Calculated properties

Q: What does r²SCAN give for Sc2AsTe [R-3m]?
A: The imaginary part of the dielectric constant due to interband transitions at 3 eV is 8.8 and the imaginary part of the dielectric constant due to interband transitions at 5 eV is 9.6.

Q: What does r²SCAN give for the Ca-Pt-Al compound Ca2Pt4Al3 [Cmce]?
A: The imaginary part of the dielectric constant due to interband transitions at 3 eV is 9.4 and the imaginary part of the dielectric constant due to interband transitions at 5 eV is 5.5.

Task: estimate the r²SCAN result for lanthanum palladium platinum antimonide (La2PdPt4Sb3) [P-4m2].
Answer: imaginary part of the dielectric constant due to interband transitions at 3 eV 11 and imaginary part of the dielectric constant due to interband transitions at 5 eV 8.1

Q: What does r²SCAN give for the La-Pd-Sn compound La3Pd2Sn4 [C2/m]?
A: The imaginary part of the dielectric constant due to interband transitions at 0.5 eV is 43, the imaginary part of the dielectric constant due to interband transitions at 0.75 eV is 26, the imaginary part of the dielectric constant due to interband transitions at 1 eV is 21, the imaginary part of the dielectric constant due to interband transitions at 1.25 eV is 20, the imaginary part of the dielectric constant due to interband transitions at 1.5 eV is 19 and the imaginary part of the dielectric constant due to interband transitions at 2 eV is 18.

Task: estimate the r²SCAN result for the Ag-Sn compound AgSn2 [I4/mmm].
Answer: imaginary part of the dielectric constant due to interband transitions at 0.5 eV 64, imaginary part of the dielectric constant due to interband transitions at 0.75 eV 42, imaginary part of the dielectric constant due to interband transitions at 1 eV 47, imaginary part of the dielectric constant due to interband transitions at 1.25 eV 53, imaginary part of the dielectric constant due to interband transitions at 1.5 eV 55 and imaginary part of the dielectric constant due to interband transitions at 2 eV 25

Q: What does r²SCAN give for calcium nickel boride (Ca2Ni3B6) [Cmmm]?
A: The imaginary part of the dielectric constant due to interband transitions at 0.5 eV is 24, the imaginary part of the dielectric constant due to interband transitions at 0.75 eV is 46, the imaginary part of the dielectric constant due to interband transitions at 1 eV is 47, the imaginary part of the dielectric constant due to interband transitions at 1.25 eV is 38, the imaginary part of the dielectric constant due to interband transitions at 1.5 eV is 26 and the imaginary part of the dielectric constant due to interband transitions at 2 eV is 17.

Task: estimate the r²SCAN result for zirconium cobalt phosphide (ZrCoP) [P21/m].
Answer: imaginary part of the dielectric constant due to interband transitions at 0.5 eV 32, imaginary part of the dielectric constant due to interband transitions at 0.75 eV 26, imaginary part of the dielectric constant due to interband transitions at 1 eV 25, imaginary part of the dielectric constant due to interband transitions at 1.25 eV 28, imaginary part of the dielectric constant due to interband transitions at 1.5 eV 30 and imaginary part of the dielectric constant due to interband transitions at 2 eV 24

Task: estimate the r²SCAN result for the Nb-Cr-Fe compound Nb5Cr4Fe [P4/mmm].
Answer: imaginary part of the dielectric constant due to interband transitions at 0.5 eV 69, imaginary part of the dielectric constant due to interband transitions at 0.75 eV 33, imaginary part of the dielectric constant due to interband transitions at 1 eV 28, imaginary part of the dielectric constant due to interband transitions at 1.25 eV 28, imaginary part of the dielectric constant due to interband transitions at 1.5 eV 26 and imaginary part of the dielectric constant due to interband transitions at 2 eV 33

Q: What does r²SCAN give for the Y-Ir-Zn compound YIrZn [P-62m]?
A: The imaginary part of the dielectric constant due to interband transitions at 0.5 eV is 36, the imaginary part of the dielectric constant due to interband transitions at 0.75 eV is 45, the imaginary part of the dielectric constant due to interband transitions at 1 eV is 34, the imaginary part of the dielectric constant due to interband transitions at 1.25 eV is 41, the imaginary part of the dielectric constant due to interband transitions at 1.5 eV is 37 and the imaginary part of the dielectric constant due to interband transitions at 2 eV is 23.

Task: estimate the r²SCAN result for Cu6InO8Cl [Fm-3m].
Answer: imaginary part of the dielectric constant due to interband transitions at 3 eV 6.0 and imaginary part of the dielectric constant due to interband transitions at 5 eV 1.7

Q: What does r²SCAN give for lanthanum indium silicide (La12InSi6) [Im-3]?
A: The imaginary part of the dielectric constant due to interband transitions at 3 eV is 10 and the imaginary part of the dielectric constant due to interband transitions at 5 eV is 6.6.

Task: estimate the r²SCAN result for lanthanum rhodium nitride (LaRhN) [P42/mmc].
Answer: imaginary part of the dielectric constant due to interband transitions at 3 eV 8.0 and imaginary part of the dielectric constant due to interband transitions at 5 eV 6.5

Q: What does r²SCAN+rVV10 give for Ba2NiSbN [P4/mmm]?
A: The imaginary part of the dielectric constant due to interband transitions at 3 eV is 9.7 and the imaginary part of the dielectric constant due to interband transitions at 5 eV is 5.8.

Task: estimate the r²SCAN result for the Y-Ga-Sn compound YGaSn [I41md].
Answer: imaginary part of the dielectric constant due to interband transitions at 3 eV 16 and imaginary part of the dielectric constant due to interband transitions at 5 eV 8.4

Task: estimate the r²SCAN result for the Ca-Rh-Ga compound Ca3Rh2Ga4 [C2/m].
Answer: imaginary part of the dielectric constant due to interband transitions at 0.5 eV 60, imaginary part of the dielectric constant due to interband transitions at 0.75 eV 44, imaginary part of the dielectric constant due to interband transitions at 1 eV 32, imaginary part of the dielectric constant due to interband transitions at 1.25 eV 26, imaginary part of the dielectric constant due to interband transitions at 1.5 eV 22 and imaginary part of the dielectric constant due to interband transitions at 2 eV 17

Task: estimate the r²SCAN result for Y2ZrAg [P4/mmm].
Answer: imaginary part of the dielectric constant due to interband transitions at 3 eV 9.7 and imaginary part of the dielectric constant due to interband transitions at 5 eV 4.5

Task: estimate the r²SCAN result for the Sc-Cu-Au-In compound ScCuAuIn [F-43m].
Answer: imaginary part of the dielectric constant due to interband transitions at 0.5 eV 13, imaginary part of the dielectric constant due to interband transitions at 0.75 eV 17, imaginary part of the dielectric constant due to interband transitions at 1 eV 17, imaginary part of the dielectric constant due to interband transitions at 1.25 eV 34, imaginary part of the dielectric constant due to interband transitions at 1.5 eV 28 and imaginary part of the dielectric constant due to interband transitions at 2 eV 16

Q: What does r²SCAN give for the Ca-Rh-Cu compound Ca3RhCu [Pmmn]?
A: The imaginary part of the dielectric constant due to interband transitions at 3 eV is 7.9 and the imaginary part of the dielectric constant due to interband transitions at 5 eV is 3.0.

Q: What does r²SCAN give for platinum germanide (PtGe) [C2/m]?
A: The imaginary part of the dielectric constant due to interband transitions at 3 eV is 19 and the imaginary part of the dielectric constant due to interband transitions at 5 eV is 9.0.

Q: What does r²SCAN give for Sc4Mg3Al [R-3m]?
A: The imaginary part of the dielectric constant due to interband transitions at 0.5 eV is 30, the imaginary part of the dielectric constant due to interband transitions at 0.75 eV is 22, the imaginary part of the dielectric constant due to interband transitions at 1 eV is 19, the imaginary part of the dielectric constant due to interband transitions at 1.25 eV is 26, the imaginary part of the dielectric constant due to interband transitions at 1.5 eV is 27 and the imaginary part of the dielectric constant due to interband transitions at 2 eV is 18.

Task: estimate the r²SCAN result for the Ag-Zn compound Ag5Zn [P-62m].
Answer: imaginary part of the dielectric constant due to interband transitions at 3 eV 1.3 and imaginary part of the dielectric constant due to interband transitions at 5 eV 3.8

Task: estimate the r²SCAN result for strontium yttrium sulfide (SrY5S6) [C2/m].
Answer: imaginary part of the dielectric constant due to interband transitions at 3 eV 0.94 and imaginary part of the dielectric constant due to interband transitions at 5 eV 3.4

Task: estimate the r²SCAN+rVV10 result for the Sr-Rh-Bi compound SrRhBi2 [P4/nmm].
Answer: imaginary part of the dielectric constant due to interband transitions at 3 eV 5.8 and imaginary part of the dielectric constant due to interband transitions at 5 eV 6.8

Task: estimate the r²SCAN result for Ti4C3Sb [P63/mmc].
Answer: imaginary part of the dielectric constant due to interband transitions at 3 eV 16 and imaginary part of the dielectric constant due to interband transitions at 5 eV 10